Computed values

Cl on O's site next to interstitial H in monoclinic ZrO2 (space group P21/c) (charge 0, on the O site with 3 Zr at 2.05 to 2.16 Å) was studied in r2SCAN, where its Q_O (Bader, single atom at r = 3.8 Å from the defect centre) equals -1.30 e, its Q_Zr (Bader, single atom at r = 4.1 Å from the defect centre) equals 2.66 e, its q_Bader(O) averaged over 2 atoms 4.4 Å from the defect center equals -1.35 e and its Q_Zr (Bader, single atom at r = 4.8 Å from the defect centre) equals 2.66 e. The reaction MoOF4 → MoOF3* + F* at a full inhibitor layer of aniline (bound by aniline → C6H6N* + ½ H2; 2.6 per nm²) on bare Mo(110) slab (1.54 nm² slab cell, gas phase at 10 Pa) was studied in transition-state theory on r2SCAN+rVV10 (remark: not checked against measurements; each molecule is taken to wait as the bound ion; the inhibitors move aside, over an unknown barrier; the top may be a constrained point on the way into the layer; with estimated vibrations), where its log10(k_rev/s⁻¹) at 400 °C equals 5.2. The extrinsic stacking fault on (111) in AlP (space group F-43m) (repeated every 51 Å) was studied in r2SCAN (remark: not checked against measurements; a shift away from the gap comes only from the repetition), where its computed BGN equals -0.015 eV, its ΔE_VBM (E_VBM minus that of the perfect crystal) equals 0.020 eV and its conduction-band-edge shift with respect to the defect-free crystal, ΔE_CBM equals 0.035 eV. A Zn atom (bonded to 3 O; to 4 O without the defect; 1.75 Å from the defect) at an O vacancy (charge 0; the missing O was bonded to 1 In, 1 Ga and 2 Zn; nearest metals In at 1.6 Å, Zn at 1.8 Å, Ga at 2.3 Å, Zn at 2.8 Å and Ga at 3.4 Å) in amorphous InGaZnO4 (cooled at 270 K/ps) was studied in HSE06 on r2SCAN geometries (remark: such values missed their lab check; a learned potential made the glass), where its ⁶⁷Zn NQCC (C_Q) equals -24.1 MHz. Within r2SCAN+rVV10, the reaction Cl* + H* → HCl(g) (recombinative desorption) at two top atoms that surface each other across a trough (Si-Cl and Si-H) on otherwise H-terminated Si(110) (lateral cell area of 1.25 nm²) is found to have a TS distance between the Cl and H atoms that become bonded of 1.38 Å, a TS bond length of the Si–H bond that is cleaved of 2.05 Å, a TS bond length of the Si–Cl bond that is cleaved of 3.17 Å and a νi(TS), lower bound of 350 cm⁻¹. the aqueous conversion of [RuOF4(H2O)] (octahedral, triplet) to [RuOF4(H2O)] (octahedral, singlet) was studied in ωB97M-V/SMD//B3LYP-D4 with 12 explicit outer waters and a learned potential's vibrations (remark: not checked against measurements; unsure by about 10 kJ/mol; spin-contaminated), where its ΔG° at 25 °C equals 8.0 kJ/mol. Within rev-vdW-DF2//r2SCAN+rVV10, the reaction Hf* + 4 Cl* + 3 CH3OH(g) → Hf vacancy + HfCl(OCH3)3(g) + 3 HCl(g) at a top Hf atom (originally bonded to 4 O and 3 Cl) on chlorinated monoclinic HfO2(-111), with 9.2 Cl per nm² (1.31 nm² cell) (remark: r2SCAN+rVV10 missed its lab check on which materials etch; includes the strain of a crowded layer; may include a rearrangement of the surface) is found to have an overall reaction energy, normalized per atom removed of 1.27 eV. the reaction CH3C(CH)N* → CH2C(CH)N* + H* on Si-terminated hexagonal MoSi2(10-11) was studied in harmonic transition-state theory on RPBE//rev-vdW-DF2, where its log10 of the forward rate constant in s⁻¹ at 200 °C equals 2.8, its log10 of the forward rate constant in s⁻¹ at 300 °C equals 4.5, its log10 of the forward rate constant in s⁻¹ at 400 °C equals 5.8 and its log10 kb (s⁻¹ per site, unit coverages) at 300 °C equals 7.3. gaseous GeH3(OiPr)⁻ (doublet, anion of: isopropoxygermane) was studied in ωB97X-D3(BJ) (remark: the ion is at best metastable), where its maximum bond angle θ(H-Ge-O) equals 164 deg. An In atom (bonded to 5 O; 3.24 Å from the defect) at interstitial H (charge -1; as a hydroxyl; nearest metals In at 2.7 Å, In at 2.7 Å, In at 2.8 Å, In at 3.0 Å and In at 3.1 Å) in amorphous In2O3 was studied in LAK on r2SCAN geometries (remark: such values missed their lab check, which had only other elements; a learned potential made the glass; it may ionize in a larger cell; metals trap two of the electrons, and in HSE06 such forms are almost never as stable as charge +1), where its ¹¹⁵In nuclear quadrupole coupling constant (C_Q) equals 235 MHz. an N dangling bond (back-bonded to two Si atoms) with added F near the Si4O5N2/Si(001) interface (distance from interface 2 into the amorphous Si4O5N2: 4.5 Å) was studied in r2SCAN (remark: one site in one model; the site was built around H, so may be tight; a lower structure may be missing; not checked against measurements), where its passivation reaction energy referenced to molecular F2 (EF at Si mid-gap, negative = exothermic) equals -1.05 eV and its defect passivation energy with HF as the reactant and 1/2 H2 as the byproduct (Fermi energy at the center of the silicon bandgap, negative if exothermic) equals 1.77 eV. The (5 -1 1) facet of ruthenium monoaluminide (space group Pm-3m, #221) (unreconstructed, vicinal to Al-ended (100), lowest-energy edge termination in PBEsol at midway chemical potentials, whose least coordinated atom is Al with 6 neighbours, stoichiometric) was studied in r2SCAN+rVV10 on rescaled PBEsol geometries (remark: not checked against measurements), where its vacuum work function equals 3.87 eV. Within optB88-vdW//r2SCAN+rVV10, the reaction N-H* + Hf(OtBu)4 → N-Hf(OtBu)3* + tBuOH (Hf(OtBu)4 = tetrakis(tert-butoxo)hafnium) at a full inhibitor layer of acetic acid (bound by AcOH + NH2* → C2H3O2* + NH3; 4.3 per nm²), less one molecule per cell, on a-Si3N4 with 4.3 NH2/nm² and 4.3 NH/nm² (slab cell with a surface area of 1.16 nm²) (remark: not checked against measurements; crowded by its periodic images; its edge-sharing tetrahedra may be unusually reactive; one patch of a glass that a learned potential made; the slab has a lower form) is found to have an activation barrier from the adsorbed state of 2.15 eV. the (11-20)-plane 180° domain wall of wz-CuI (armchair polarity inversion boundary) was studied in r2SCAN (remark: not checked against measurements), where its areal energy density of the domain wall equals 33.8 mJ/m², its Peierls barrier of the domain wall per unit area equals 71.1 mJ/m² and its polarization jump across the domain wall equals 52.3 μC/cm². the reaction HfCl* → Hf* + Cl* on Si-terminated HfSi(210) (axes b < c < a) was studied in harmonic transition-state theory on RPBE//rev-vdW-DF2, where its log10 of the forward rate constant in s⁻¹ at 200 °C equals -0.6, its log10 of the forward rate constant in s⁻¹ at 300 °C equals 1.7, its log10 of the forward rate constant in s⁻¹ at 400 °C equals 3.4 and its log10 kb (s⁻¹ per site, unit coverages) at 300 °C equals 9.5. the decomposition step of surface-bound cyclic CH(CH2CH3)CH2CH2CH2CH2CH2 to cyclic C(CH2CH3)CH2CH2CH2CH2CH2 plus adsorbed H on Ru(10-11) was studied in RPBE//rev-vdW-DF2 (remark: the reactant is unbound in this method, so this means little), where its activation energy from the adsorbed reactant equals 1.33 eV. Within HSE06 on r2SCAN geometries, an O atom (bonded to 3 In; 3.44 Å from the defect) at an O vacancy holding two H (charge +2; as one H on metal and a hydroxyl; the missing O was bonded to 2 In and 1 Ga; nearest metals In at 2.1 Å, In at 2.4 Å, Ga at 2.4 Å, Ga at 3.2 Å and Zn at 3.5 Å) in amorphous In-Ga-Zn oxide (In:Ga:Zn = 3:1:2) (remark: such values missed their lab check; a learned potential made the glass) is found to have a ¹⁷O quadrupole coupling constant (C_Q) of 5.13 MHz. Within r2SCAN+rVV10, a surface Cu atom (bonded to 9 Cu, and to 2 Al of the adsorbate; 0.1 Å above the adsorbate-free surface's top heavy atom) beside reacted Al2Cl6 (split into Al2Cl5 (on Cu) and Cl (on Cu)) on Cu(111) (clean surface) (θ = 1.14 nm⁻²) (remark: other products may be lower) is found to have a minimum Cu–Cu bond length of 2.49 Å, a longest Cu–Cu bond of 2.63 Å, a closest Cu–Al contact distance to the adsorbate of 2.47 Å and a length of the longest copper–aluminum bond to the adsorbed species of 2.58 Å. Within RPBE ΔSCF on r2SCAN+rVV10 geometries, a C atom (in C5H5; bonded to H and 2 C; one of 3 alike) of the adsorbed product of the step RuCp2 → Ru(C5H5)* + C5H5* on clean TiN(100) (θ = 0.86 nm⁻²) (remark: not checked against measurements; the product may have lower forms) is found to have a work-function-corrected C 1s BE shift (adsorbate-free surface Φ added) relative to C bonded to H, 2 C and Ru in gas-phase Ru(C5H5)2 of -2.96 eV. Within r2SCAN+rVV10, Cr adatom on free-standing 1H-MoS2 monolayer with a MoS_3 vacancy cut from the upper face, one Mo removed with three of its S neighbours (activated state for permeation through the membrane) is found to have a sheet distortion energy (E_dist) of 1.31 eV. Within r2SCAN+rVV10//rev-vdW-DF2, splitting of cyclo[CH(SiI2)CHCHCHCH]* into cyclopentadienyl* and SiI2* on C54-type TiSi2(111) with Si termination (remark: the same calculation in rev-vdW-DF2 missed its lab check) is found to have an activation energy from the adsorbed reactant of 0.42 eV. Within B2GP-PLYP-D3(BJ)//ωB97X-D3(BJ), the gas-phase dissociative electron attachment e⁻ + SnMeCl2 → SnCl2⁻ + CH3 (remark: not checked against measurements) is found to have a thermochemical threshold at 0 K of -0.70 eV. Within ωB97M-V//ωB97X-D3(BJ), the gas-phase dissociation HfH(NMe2) → HfH + NMe2 (remark: not checked against measurements; the spin-orbit correction may lower a closed shell slightly too much) is found to have a bond dissociation energy at 0 K of 4.01 eV. Within PBE0-D3(BJ)//ωB97X-D3(BJ), the gas-phase dissociative ionization e⁻ + O3 → O2⁺ + O + 2 e⁻ (parent molecule: ozone) is found to have a thermochemical threshold at 0 K of 13.09 eV. A C atom (in C8H11O2Si; bonded to 3 H and O; one of 2 alike) of the adsorbed product of the step O-H* + SiPh(OMe)3 → O-SiPh(OMe)2* + MeOH on amorphous SiO2 with 4.1 OH per nm² (coverage 0.69 per nm²) was studied in r2SCAN on r2SCAN+rVV10 geometries (remark: one small patch, and a learned potential made the glass; the surface is metastable, as it has a lower form; the product may have lower forms), where its Bader effective charge of carbon in the ground state equals 0.51 e, its final-state partial charge on C from Bader analysis, including the charge of the core hole equals -0.55 e, its ΔN_Bader of the adsorbate (core-hole state minus ground state, overestimates charge transfer) equals 0.05 and its highest minus lowest initial-state C 1s core-level shift (CLS) among like atoms equals 0.06 eV. A hydroxyl's O at interstitial H (charge -1; with two electrons trapped on metals) in amorphous In-Ga-Zn oxide (In:Ga:Zn = 5:1:6) was studied in r2SCAN ΔSCF (remark: a learned potential made the glass; most sites may ionize in a larger cell; some sites aren't minima in HSE06; most sites include a lasting rearrangement of the glass; most sites are probably less stable than at charge +1), where its dispersion (1 s.d.) of oxygen 1s core-level shifts among 16 sites equals 0.59 eV. The Te_W defect in wolfram (space group Im-3m, #229) was studied in r2SCAN, where its relaxation volume V_rel calculated with a supercell of 216 lattice sites equals 3.7 Å3, its separation between the defect atom and its nearest W neighbour equals 2.80 Å and its Bader charge on the Te point-defect atom equals -0.56 e. Within r2SCAN, the Ti_Al defect in Al7BN8 (space group Cm, #8) (ordered alloy, Wyckoff position 4b, coordinated by 4 N at an average distance of 1.90 Å) (remark: the spin is unsure) is found to have a number of singly occupied orbitals in the +1 charge state of 0.0, a number of singly occupied orbitals in the 0 charge state of 1, a number of singly occupied orbitals in the -2 charge state of 1, a μ_Ti in the PAW sphere at defect charge state q = 0 of 0.70 μB and a μ_Ti in the PAW sphere at defect charge state q = -2 of 0.72 μB. Within HSE06, an added O atom (bonded to 1 H at 0.97 Å, 1 Ga at 1.93 Å and 1 In at 2.45 Å; 2.9 Å into the In0.5Ga0.5As from the interface) at O on As's site with added H (charge +2; 3.0 Å into the In0.5Ga0.5As from the interface) in a stack of Al2O3 on the As-terminated In0.5Ga0.5As(001) surface (remark: one small model of the interface; the alloy is an ordered stand-in) is found to have a ground-state O partial charge from intrinsic atomic orbitals of -0.75 e. Within r2SCAN, an O vacancy holding one H in amorphous In-Ga-Zn oxide (In:Ga:Zn = 1:2:1) (charge +1, with H bonded to Ga at 1.66 Å, Zn at 1.78 Å, and 2.89 Å from the nearest O) (remark: a learned potential made the glass; this method's wavenumbers just missed their lab check) is found to have a highest hydrogen mode frequency, harmonic of 1550 cm⁻¹ and a net atomic charge of H from Bader analysis of -0.45 e. Within r2SCAN+rVV10, single Mg atom on freestanding pristine monolayer MoTe2 in the 1H phase (remark: this method missed its lab check) is found to have a binding energy at the global-minimum site with respect to the free atom, positive if bound of 0.35 eV, a transition-state energy for penetration relative to the free atom of 1.54 eV, an energy of the Mg atom at its global minimum site, bulk Mg as reference of 1.46 eV and an energy change on moving one Mg atom from the bulk to the transition state for crossing the sheet of 3.35 eV. Within LAK on r2SCAN geometries, an O atom (neighbours Ga at 1.85 Å (which has 3 O), Ga at 1.89 Å (5 O), Ga at 1.99 Å (5 O); 5.03 Å from the defect) at an O vacancy holding two H (charge +1; as one H on metal and a hydroxyl; the missing O was bonded to 3 Ga; nearest metals Ga at 2.0 Å, Ga at 2.2 Å, Ga at 2.6 Å, Ga at 2.7 Å and Ga at 2.9 Å) in amorphous Ga2O3 (remark: a learned potential made the glass; this form is never the stable one in HSE06) is found to have a spin-up minus spin-down s-electron count in the atomic PAW sphere of 0.007 electrons and a p-projected spin density integrated over the atomic PAW sphere of 0.050 electrons.